[MACE-MPA-0 (machine-learned potential)] ordered VNiGe0.25Si0.75 (space group Pm): shear modulus (Hill average) = 78.71 GPa, Young's modulus (Hill average) = 205.8 GPa
[SevenNet-0 (machine-learned potential)] TaNb3O8 (space group Pmmm): shear modulus (Hill average) = 68.60 GPa, Young's modulus (Hill average) = 186.4 GPa
[GFN1-xTB (tight binding)] ordered Ge0.25Si0.75 (space group P-4m2): shear modulus (Hill average) = 42.77 GPa, Young's modulus (Hill average) = 109.1 GPa, elastic constant C11 = 144.3 GPa, elastic constant C12 = 38.37 GPa, elastic constant C13 = 60.13 GPa, elastic constant C33 = 123.2 GPa
[PET-OMAD-S (machine-learned potential)] Sc2CS (space group P3m1): shear modulus (Hill average) = 16.60 GPa, Young's modulus (Hill average) = 46.60 GPa, elastic constant C11 = 102.4 GPa, elastic constant C12 = 69.14 GPa, elastic constant C13 = 66.18 GPa, elastic constant C33 = 121.7 GPa